Relaxed structures from a DFT study of these cases:
- a Ga vacancy with added H near the interface of amorphous SiO2 on β-Ga2O3(-201)
- a Ga vacancy near the interface of amorphous SiO2 on β-Ga2O3(-201)

They can include metastable forms and reference structures, such as a clean host or a free molecule. Learned potentials proposed many of the starting structures, and made any amorphous part.

A periodic cell (Ga59HO156Si33, charge +1, net moment 3 μB), relaxed in r2SCAN:
249
Lattice="10.5862 0 0 0.3246 10.5813 0 0 0 27.0751" pbc="T T T"
Ga 4.123 6.855 0.296
Ga 8.022 0.596 0.377
Ga 10.306 2.894 0.613
Ga 1.786 4.782 0.693
O 9.807 1.118 0.851
O 3.551 5.17 0.862
O 5.849 7.178 0.907
O 8.073 9.403 0.914
O 1.483 3.028 1.102
O 8.981 6.529 1.056
O 2.109 0.36 1.224
Ga 6.402 8.84 1.326
O 10.782 8.889 1.27
O 6.946 1.638 1.42
O 3.064 8.009 1.384
O 4.184 2.402 1.546
O 6.309 4.484 1.486
O 5.169 10.129 1.532
O 9.109 3.857 1.559
O 0.863 5.996 1.681
Ga 0.164 0.068 2.278
Ga 7.482 3.241 2.276
Ga 4.582 4.229 2.289
Ga 6.654 6.129 2.328
Ga 9.068 8.455 2.276
Ga 5.415 1.132 2.444
Ga 1.506 7.554 2.443
Ga 3.552 9.604 2.412
Ga 2.407 2.086 2.459
Ga 9.729 5.467 2.54
O 7.239 7.986 2.98
O 0.779 1.524 3.324
O 1.751 9.33 3.325
O 9.557 10.047 3.271
O 3.533 0.794 3.441
O 5.71 2.848 3.44
O 3.013 3.683 3.36
O 7.988 5.295 3.446
O 5.138 5.719 3.42
O 10.082 7.287 3.414
O 8.526 2.277 3.638
O 6.426 0.055 3.674
O 0.189 4.367 3.698
O 4.584 8.551 3.675
O 2.382 6.519 3.765
Ga 8.093 0.592 4.202
Ga 10.216 2.704 4.204
Ga 1.88 4.824 4.255
Ga 4.078 6.902 4.306
Ga 6.252 8.994 4.304
Ga 1.561 9.431 5.236
Ga 3.429 0.934 5.321
Ga 5.582 3.08 5.29
Ga 7.779 5.239 5.302
Ga 9.961 7.333 5.294
O 7.282 3.548 5.822
O 9.484 5.648 5.85
O 1.069 7.766 5.827
O 3.248 9.833 5.837
O 5.119 1.39 5.863
O 0.057 0.062 5.965
O 2.267 2.161 6.033
O 6.583 6.428 6.02
O 8.727 8.518 5.966
O 7.904 0.732 6.052
O 10.094 2.833 6.056
O 4.432 4.271 6.066
O 1.716 4.928 6.097
O 3.874 7.036 6.138
O 6.026 9.151 6.108
Ga 9.404 10.055 7.026
Ga 6.114 0.362 7.138
Ga 0.701 1.581 7.053
Ga 8.296 2.486 7.082
Ga 2.901 3.678 7.127
Ga 10.498 4.566 7.107
Ga 5.068 5.789 7.141
Ga 2.102 6.67 7.115
Ga 7.221 7.915 7.135
Ga 4.262 8.79 7.152
O 9.512 1.241 8.056
O 1.127 3.324 8.112
O 8.935 3.982 8.134
O 0.539 6.097 8.078
O 5.476 7.543 8.148
O 2.7 8.212 8.12
O 7.645 9.687 8.057
O 4.875 10.348 8.13
O 6.779 1.888 8.169
O 3.315 5.416 8.163
O 10.443 8.964 8.187
O 1.712 0.5 8.272
O 3.934 2.591 8.35
O 6.094 4.712 8.331
O 8.262 6.803 8.301
Ga 9.953 7.294 8.824
Ga 1.521 9.412 8.834
Ga 3.377 0.939 8.947
Ga 5.598 3.06 9.008
Ga 7.768 5.157 8.987
Ga 9.34 1.358 9.898
Ga 7.464 9.817 9.927
Ga 1 3.462 9.985
Ga 3.237 5.498 10.041
Ga 5.418 7.673 10.038
O 9.202 10.243 10.348
O 0.428 1.802 10.504
O 7.072 8.156 10.509
O 2.694 3.826 10.583
O 4.905 6.011 10.632
O 10.055 7.447 10.607
O 1.437 9.488 10.687
O 6.024 0.39 10.805
O 3.148 1.028 10.783
O 10.364 4.594 10.766
O 7.528 4.898 10.779
O 2.054 6.678 10.787
O 4.214 8.876 10.765
O 5.467 3.169 10.854
O 8.318 2.237 11.24
Ga 10.252 9.128 11.514
Ga 0.349 6.178 11.707
Ga 2.657 8.231 11.673
H 8.034 8.211 11.688
Ga 1.434 0.772 11.798
Ga 8.847 4.138 11.87
Ga 5.911 4.917 11.87
Ga 4.791 10.43 11.857
Ga 6.429 1.879 12.015
Ga 3.626 2.804 11.997
O 8.62 8.643 12.406
O 10.394 0.14 12.578
O 2.943 9.991 12.632
O 4.752 1.508 12.794
O 4.25 4.429 12.833
O 9.145 5.78 12.814
O 0.732 7.901 12.784
Ga 9.125 1.375 12.881
O 1.957 2.289 12.877
O 1.401 5.117 12.963
O 6.575 6.39 13.05
O 3.585 7.268 13.056
O 6.877 3.573 13.159
O 5.697 9.318 13.184
O 7.483 0.737 13.346
O 9.703 3.056 13.263
Ga 7.472 9.536 13.53
Ga 3.062 5.607 13.554
Ga 0.834 3.505 13.705
Ga 5.286 7.604 13.7
Si 8.14 6.45 13.977
Si 0.408 7.904 14.389
O 7.54 7.974 14.654
Si 6.917 3.84 14.81
O 9.523 7.273 14.757
O 0.768 9.381 14.912
O 7.767 5.21 15.021
O 1.405 6.835 15.062
O 0.712 4.117 15.426
O 4.902 7.266 15.425
O 7.587 2.54 15.522
O 5.43 3.986 15.493
O 9.189 0.386 15.608
O 3.07 5.218 15.601
Si 1.4 5.463 15.929
Si 0.417 10.44 16.085
O 1.091 1.136 16.267
Si 8.051 1.272 16.395
O 3.135 2.841 16.378
Si 4.1 4.132 16.376
Si 4.859 8.062 16.79
O 3.905 9.4 16.819
O 6.803 0.372 16.91
O 6.373 8.496 17.205
Si 2.049 2.026 17.264
O 0.878 5.864 17.376
O 0.46 9.543 17.416
O 8.878 1.721 17.701
O 4.385 4.604 17.905
O 4.207 7.17 17.992
Si 6.717 9.828 18.038
O 2.989 1.09 18.161
O 8.066 4.14 18.171
O 1.226 2.949 18.318
Si 3.778 10.148 18.27
O 9.097 6.438 18.708
Si 4.815 5.916 18.796
O 6.419 6.105 18.778
Si 10.716 6.261 18.759
O 5.317 10.169 18.841
Si 8.413 2.725 18.86
Si 0.967 9.205 18.918
O 7.963 9.571 19.048
Si 7.855 5.466 19.081
O 2.552 9.472 19.113
O 0.739 7.651 19.264
O 7.045 2.186 19.557
Si 0.574 3.447 19.728
O 0.489 5.061 19.764
O 10.539 10.095 19.832
O 9.669 2.828 19.869
O 4.267 5.903 20.32
Si 8.994 9.816 20.28
O 7.851 4.984 20.626
O 8.119 0.477 21.136
Si 6.936 1.558 21.058
O 1.379 3.048 21.051
O 5.493 0.866 21.293
O 9.085 8.567 21.314
O 3.306 10.283 21.728
Si 4.364 5.599 21.927
Si 7.27 4.363 22.007
O 7.3 2.747 22.085
Si 4.129 0.821 22.159
O 3.534 2.304 22.157
O 5.707 4.735 22.167
Si 2.323 3.34 22.323
O 3.005 4.804 22.335
O 0.875 8.789 22.544
Si 9.813 8.662 22.765
Si 2.152 9.781 22.816
O 4.496 6.885 22.916
O 8.247 4.934 23.154
O 1.167 0.586 23.297
O 9.277 10.015 23.506
O 9.303 7.359 23.588
O 4.536 0.528 23.7
O 1.469 3.1 23.712
O 3.046 9.205 24.034
Si 8.256 6.222 24.125
O 6.718 6.639 24.277
Si 0.918 1.73 24.382
Si 5.207 7.182 24.373
Si 4.395 9.901 24.642
O 5.512 8.764 24.658
O 9.928 1.62 24.76
Si 8.998 0.258 24.889
O 8.722 5.778 25.598
O 4.267 6.67 25.579
O 7.681 0.736 25.67
O 1.668 1.428 25.812
O 9.931 9.719 25.923
O 4.087 10.48 26.133
O 0.228 7.231 26.303
O 1.811 9.369 26.349
Si 2.259 0.169 26.659
O 0.155 4.633 26.709
Si 0.371 8.78 26.688
Si 9.791 6.032 26.752

A periodic cell (Ga59HO156Si33, net moment 2 μB), relaxed in r2SCAN:
249
Lattice="10.5862 0 0 0.3246 10.5813 0 0 0 27.0751" pbc="T T T"
Ga 4.133 6.85 0.281
Ga 8.03 0.593 0.367
Ga 10.307 2.883 0.583
Ga 1.799 4.774 0.666
O 9.817 1.1 0.832
O 3.569 5.159 0.828
O 5.863 7.172 0.873
O 8.085 9.396 0.881
O 8.996 6.524 1.04
O 1.489 3.019 1.072
O 2.124 0.352 1.202
Ga 6.412 8.836 1.3
O 10.794 8.873 1.251
O 6.951 1.642 1.395
O 3.072 8.001 1.362
O 4.189 2.403 1.52
O 9.124 3.855 1.545
O 6.323 4.485 1.462
O 5.178 10.125 1.508
O 0.877 5.982 1.664
Ga 0.167 0.062 2.271
Ga 7.493 3.242 2.259
Ga 4.594 4.229 2.267
Ga 6.665 6.128 2.309
Ga 9.075 8.443 2.255
Ga 5.418 1.132 2.421
Ga 2.409 2.09 2.44
Ga 1.518 7.543 2.429
Ga 3.562 9.599 2.392
Ga 9.741 5.458 2.529
O 7.248 7.98 2.95
O 0.785 1.525 3.31
O 3.02 3.686 3.338
O 1.758 9.327 3.304
O 9.558 10.035 3.253
O 3.539 0.796 3.413
O 5.716 2.854 3.415
O 7.997 5.289 3.436
O 5.148 5.719 3.4
O 10.097 7.275 3.397
O 8.528 2.277 3.625
O 6.424 0.06 3.658
O 0.191 4.368 3.702
O 4.588 8.552 3.658
O 2.394 6.519 3.76
Ga 8.096 0.588 4.181
Ga 10.22 2.701 4.199
Ga 1.888 4.822 4.245
Ga 4.094 6.901 4.299
Ga 6.262 8.989 4.282
Ga 1.578 9.429 5.213
Ga 3.421 0.945 5.289
Ga 5.579 3.095 5.261
Ga 7.784 5.226 5.29
Ga 9.97 7.325 5.274
O 5.11 1.407 5.838
O 7.277 3.542 5.827
O 1.073 7.771 5.821
O 3.259 9.844 5.831
O 0.066 0.06 5.945
O 9.476 5.655 5.87
O 8.731 8.506 5.95
O 7.904 0.724 6.037
O 2.258 2.177 6
O 6.591 6.415 6.029
O 10.081 2.837 6.057
O 4.438 4.288 6.055
O 1.711 4.942 6.091
O 3.894 7.051 6.133
O 6.026 9.154 6.094
Ga 0.705 1.584 7.029
Ga 9.425 10.044 6.984
Ga 6.113 0.362 7.074
Ga 8.303 2.481 7.082
Ga 2.897 3.689 7.096
Ga 10.494 4.573 7.116
Ga 5.068 5.801 7.142
Ga 2.1 6.682 7.1
Ga 7.229 7.898 7.103
Ga 4.274 8.801 7.151
O 9.518 1.225 8.047
O 7.65 9.669 8.008
O 1.127 3.321 8.092
O 8.923 3.988 8.15
O 3.315 5.438 8.145
O 0.538 6.109 8.092
O 2.705 8.219 8.103
O 4.907 10.361 8.138
O 1.722 0.502 8.24
O 6.782 1.853 8.165
O 5.502 7.569 8.173
O 10.424 8.961 8.19
O 3.929 2.605 8.309
O 6.101 4.722 8.339
O 8.231 6.847 8.377
Ga 1.517 9.416 8.803
Ga 3.379 0.95 8.924
Ga 5.598 3.054 8.942
Ga 9.953 7.297 8.857
Ga 7.766 5.17 9.007
Ga 7.458 9.81 9.806
Ga 9.374 1.342 9.889
Ga 1.024 3.424 9.96
Ga 3.214 5.564 10.012
Ga 5.392 7.735 10.063
O 9.154 10.245 10.378
O 0.456 1.776 10.513
O 2.695 3.879 10.55
O 4.902 6.035 10.597
O 1.366 9.485 10.632
O 3.16 1.121 10.741
O 10.401 4.594 10.719
O 9.979 7.425 10.662
O 6.986 8.308 10.741
O 4.171 8.91 10.742
O 5.511 3.152 10.797
O 7.554 4.998 10.842
O 2.056 6.744 10.789
O 6.108 0.255 10.998
O 8.34 2.283 11.168
Ga 10.274 9.145 11.511
Ga 0.425 6.172 11.672
Ga 2.616 8.363 11.711
Ga 8.905 4.074 11.782
Ga 5.862 4.862 11.768
Ga 1.449 0.717 11.865
Ga 3.556 2.805 11.939
Ga 6.386 1.924 12.046
Ga 4.514 10.475 11.966
H 8.496 7.908 12.229
Ga 7.193 9.69 12.479
O 10.372 0.144 12.579
O 8.76 8.752 12.637
O 2.847 9.996 12.705
O 4.696 1.559 12.782
O 4.239 4.412 12.774
O 0.68 7.867 12.809
Ga 9.088 1.349 12.862
O 1.933 2.307 12.87
O 1.415 5.092 12.949
O 9.333 5.62 12.872
O 6.843 3.577 13.15
O 3.446 7.294 13.092
O 7.425 0.752 13.214
O 6.078 6.272 13.228
O 5.586 9.389 13.24
O 9.678 3.02 13.262
Ga 3.07 5.585 13.505
O 7.251 7.084 13.597
Ga 0.806 3.498 13.691
Ga 5.034 7.787 13.812
Si 8.549 6.178 14.162
Si 0.396 7.891 14.416
Si 6.893 3.751 14.793
O 9.509 7.283 14.866
O 0.764 9.359 14.942
O 7.887 5.023 15.079
O 1.415 6.837 15.084
O 0.678 4.139 15.412
O 7.513 2.425 15.482
O 5.439 3.987 15.505
O 4.846 7.288 15.507
O 9.196 0.368 15.626
O 3.07 5.188 15.588
Si 1.411 5.46 15.921
Si 0.419 10.426 16.094
O 1.104 1.115 16.302
Si 8.034 1.213 16.393
O 3.144 2.824 16.402
Si 4.098 4.124 16.374
Si 4.83 8.082 16.864
O 3.891 9.424 16.88
O 6.793 0.353 16.976
O 6.367 8.483 17.232
Si 2.055 2.014 17.287
O 0.897 5.841 17.385
O 0.456 9.54 17.439
O 8.863 1.73 17.679
O 4.385 4.615 17.898
O 4.192 7.189 18.069
Si 6.71 9.808 18.082
O 2.995 1.107 18.223
O 8.046 4.134 18.174
O 1.222 2.952 18.322
Si 3.77 10.162 18.331
O 9.098 6.424 18.693
Si 8.404 2.715 18.849
Si 4.815 5.907 18.812
O 6.419 6.105 18.782
Si 10.721 6.251 18.753
Si 0.96 9.199 18.933
O 5.313 10.144 18.896
Si 7.853 5.461 19.084
O 7.955 9.532 19.085
O 2.537 9.479 19.156
O 0.736 7.641 19.268
O 7.047 2.17 19.562
Si 0.564 3.444 19.729
O 0.476 5.057 19.773
O 9.66 2.822 19.858
O 10.534 10.086 19.852
O 4.276 5.857 20.334
Si 8.994 9.796 20.303
O 7.848 4.986 20.631
O 8.124 0.463 21.149
Si 6.948 1.549 21.065
O 1.367 3.05 21.054
O 5.506 0.861 21.304
O 9.094 8.54 21.324
O 3.327 10.272 21.716
Si 4.374 5.577 21.941
Si 7.281 4.355 22.015
O 3.535 2.301 22.119
O 7.321 2.739 22.085
Si 4.134 0.821 22.155
O 5.715 4.711 22.189
Si 2.323 3.332 22.319
O 3.009 4.794 22.35
O 0.895 8.773 22.53
Si 9.836 8.642 22.769
Si 2.168 9.772 22.803
O 4.512 6.881 22.898
O 8.267 4.921 23.153
O 1.18 0.581 23.263
O 9.292 9.995 23.494
O 9.34 7.333 23.585
O 4.521 0.55 23.702
O 1.48 3.084 23.707
O 3.062 9.197 24.018
Si 8.276 6.213 24.123
O 6.742 6.65 24.236
Si 0.929 1.709 24.369
Si 5.23 7.189 24.353
O 5.537 8.775 24.604
Si 4.407 9.899 24.63
O 9.938 1.603 24.729
Si 9.01 0.243 24.879
O 7.69 0.721 25.648
O 8.718 5.772 25.598
O 4.294 6.682 25.554
O 1.692 1.398 25.781
O 9.956 9.708 25.899
O 4.104 10.456 26.123
O 0.233 7.224 26.273
O 1.827 9.349 26.327
Si 2.273 0.147 26.649
O 0.168 4.633 26.676
Si 9.805 6.025 26.743
Si 0.386 8.767 26.677

A periodic cell (Ga59HO156Si33, net moment 2 μB), relaxed in r2SCAN:
249
Lattice="10.5862 0 0 0.3246 10.5813 0 0 0 27.0751" pbc="T T T"
Ga 4.146 6.854 0.304
Ga 8.048 0.604 0.372
Ga 10.326 2.891 0.619
Ga 1.823 4.77 0.661
O 9.842 1.109 0.811
O 3.579 5.171 0.823
O 5.881 7.186 0.87
O 8.109 9.401 0.874
O 9.023 6.535 1.034
O 1.495 3.032 1.083
O 2.118 0.324 1.198
O 10.818 8.875 1.246
Ga 6.434 8.851 1.298
O 7.001 1.659 1.402
O 6.355 4.492 1.436
O 3.087 8.011 1.372
O 4.179 2.391 1.456
O 5.192 10.123 1.498
O 9.142 3.869 1.558
O 0.905 5.983 1.665
Ga 4.623 4.101 2.2
Ga 0.222 0.08 2.256
Ga 5.374 1.224 2.324
Ga 7.507 3.259 2.289
Ga 6.645 6.123 2.302
Ga 9.095 8.465 2.255
Ga 2.539 2.108 2.383
Ga 1.538 7.549 2.428
Ga 3.586 9.613 2.401
Ga 9.77 5.469 2.517
O 7.263 8.003 2.95
O 9.587 10.067 3.23
O 0.859 1.535 3.277
O 1.775 9.322 3.315
O 3.55 0.75 3.433
O 5.844 2.897 3.442
O 3.052 3.686 3.386
O 8.021 5.322 3.418
O 5.154 5.694 3.387
O 10.123 7.293 3.39
O 6.418 0.116 3.621
O 8.593 2.304 3.639
O 0.203 4.399 3.731
O 4.594 8.549 3.666
O 2.394 6.544 3.788
Ga 8.097 0.62 4.127
Ga 10.303 2.688 4.166
Ga 1.922 4.825 4.228
Ga 6.259 9.053 4.234
Ga 4.118 6.884 4.277
Ga 5.648 3.124 5.245
Ga 7.841 5.233 5.247
Ga 1.635 9.427 5.213
Ga 3.471 0.948 5.274
Ga 10.016 7.34 5.26
O 5.147 1.444 5.85
O 7.335 3.58 5.879
O 9.517 5.679 5.886
O 1.106 7.784 5.854
O 8.795 8.547 5.921
O 3.299 9.856 5.868
O 0.141 0.06 5.972
O 7.962 0.746 6.007
O 2.335 2.164 6.05
O 10.183 2.812 6.034
O 4.505 4.29 6.099
O 1.771 4.938 6.099
O 6.666 6.4 6.075
O 3.927 7.057 6.132
O 6.057 9.175 6.065
Ga 6.158 0.404 7.047
Ga 8.399 2.439 7.024
Ga 10.619 4.557 7.045
Ga 7.272 7.968 7.031
Ga 9.492 10.062 6.974
Ga 0.78 1.569 7.052
Ga 2.975 3.671 7.112
Ga 5.09 5.831 7.134
Ga 2.145 6.695 7.106
Ga 4.308 8.82 7.16
O 7.699 9.712 7.959
O 9.572 1.224 8.079
O 1.205 3.311 8.116
O 9.06 3.954 8.059
O 0.591 6.095 8.113
O 2.75 8.221 8.142
O 6.849 1.88 8.167
O 3.352 5.448 8.177
O 5.531 7.582 8.178
O 10.479 8.993 8.223
O 4.982 10.371 8.163
O 1.788 0.514 8.304
O 8.296 6.958 8.304
O 3.998 2.625 8.382
O 6.129 4.786 8.379
Ga 7.877 5.219 8.519
Ga 10.025 7.32 8.844
Ga 1.571 9.433 8.85
Ga 3.456 0.955 8.97
Ga 5.683 3.084 8.958
Ga 7.438 9.909 9.732
Ga 9.346 1.363 9.948
Ga 1.081 3.371 9.972
Ga 3.181 5.575 10.027
Ga 5.385 7.76 10.055
O 9.127 10.256 10.411
O 8.03 5.006 10.467
O 0.444 1.761 10.57
O 2.723 3.882 10.62
O 4.805 6.111 10.745
O 9.968 7.391 10.657
O 6.954 8.433 10.705
O 1.364 9.471 10.691
O 3.156 1.134 10.792
O 5.607 3.29 10.817
O 4.178 8.954 10.756
O 6.108 0.352 10.945
O 10.5 4.51 10.855
O 2.062 6.744 10.891
O 7.121 5.823 10.969
O 8.252 2.412 11.07
Ga 10.237 9.115 11.515
Ga 0.41 6.162 11.703
Ga 2.681 8.366 11.765
Ga 1.418 0.676 11.881
Ga 9.052 3.886 11.902
Ga 5.662 4.849 11.928
Ga 6.483 1.974 11.983
Ga 3.515 2.787 12.017
Ga 4.519 10.508 12.022
H 8.402 7.88 12.137
Ga 7.186 9.732 12.363
O 10.358 0.075 12.635
O 8.676 8.683 12.618
O 4.768 1.615 12.768
O 9.128 5.54 12.848
O 0.598 7.817 12.847
O 2.854 10 12.759
O 1.925 2.267 12.938
O 4.148 4.421 12.931
O 1.365 5.109 13.06
O 3.639 7.296 13.12
O 7.44 0.761 13.183
O 6.779 3.692 13.174
O 5.632 9.423 13.246
O 9.704 2.868 13.397
Ga 9.171 1.115 13.46
O 6.808 6.735 13.451
Ga 3.006 5.686 13.598
Ga 0.83 3.467 13.774
Ga 5.293 7.751 13.841
Si 8.234 6.188 14.057
Si 10.763 7.833 14.419
Si 6.804 3.806 14.831
O 9.258 7.27 14.768
O 0.558 9.306 14.968
O 1.204 6.818 15.139
O 7.802 5.045 15.151
O 9.184 0.533 15.494
O 7.391 2.435 15.472
O 5.349 4.037 15.531
O 0.644 4.073 15.496
O 4.864 7.234 15.508
O 2.975 5.257 15.657
Si 1.301 5.445 15.971
Si 0.37 10.433 16.086
O 1.074 1.1 16.272
Si 7.96 1.257 16.385
O 3.075 2.853 16.377
Si 4.009 4.167 16.402
O 3.869 9.39 16.842
O 6.801 0.299 16.947
Si 4.81 8.046 16.855
O 6.344 8.456 17.236
Si 2.011 2.023 17.271
O 0.813 5.815 17.438
O 0.305 9.613 17.458
O 8.832 1.737 17.644
O 4.298 4.608 17.937
O 4.153 7.184 18.073
Si 6.683 9.782 18.083
O 2.979 1.102 18.159
O 8.015 4.12 18.186
O 1.185 2.936 18.331
Si 3.732 10.151 18.28
O 9.027 6.429 18.731
Si 4.755 5.902 18.838
O 6.36 6.072 18.788
Si 10.645 6.253 18.794
Si 8.378 2.699 18.851
Si 0.882 9.226 18.93
O 5.271 10.139 18.859
Si 7.796 5.442 19.102
O 2.467 9.497 19.084
O 7.916 9.527 19.1
O 0.664 7.664 19.25
O 7.029 2.124 19.546
Si 0.529 3.44 19.742
O 0.407 5.053 19.807
O 9.634 2.789 19.854
O 10.485 10.103 19.879
Si 8.948 9.783 20.333
O 4.226 5.868 20.358
O 7.798 4.959 20.642
Si 6.899 1.53 21.063
O 1.334 3.051 21.06
O 8.066 0.439 21.181
O 5.453 0.847 21.265
O 9.071 8.517 21.33
O 3.286 10.26 21.688
Si 7.236 4.337 22.034
Si 4.337 5.574 21.966
Si 4.09 0.811 22.133
O 3.504 2.296 22.089
O 7.267 2.721 22.077
O 5.672 4.696 22.197
Si 2.295 3.323 22.328
O 2.972 4.789 22.365
O 0.878 8.752 22.521
Si 9.821 8.617 22.777
Si 2.149 9.753 22.8
O 4.494 6.876 22.913
O 8.234 4.893 23.163
O 1.17 0.563 23.264
O 9.279 9.969 23.497
O 9.331 7.299 23.575
O 4.489 0.548 23.674
O 1.46 3.065 23.711
O 3.063 9.178 23.996
Si 8.264 6.19 24.134
O 6.732 6.635 24.241
Si 0.92 1.686 24.379
Si 5.227 7.197 24.361
O 5.549 8.785 24.559
Si 4.402 9.893 24.613
O 9.928 1.582 24.722
Si 9.006 0.221 24.885
O 8.723 5.759 25.602
O 4.292 6.721 25.568
O 7.689 0.698 25.651
O 1.692 1.383 25.781
O 9.968 9.69 25.892
O 4.112 10.439 26.106
O 0.248 7.216 26.261
O 1.842 9.34 26.309
Si 2.288 0.137 26.65
O 0.178 4.631 26.677
Si 9.82 6.021 26.742
Si 0.405 8.758 26.675
